Calculations on Mn (manganese) [Fm-3m, No. 225] (at 6 GPa) with MEAM (force field) yield an enthalpy referenced to the body-centred cubic phase of -8.170 meV per atom.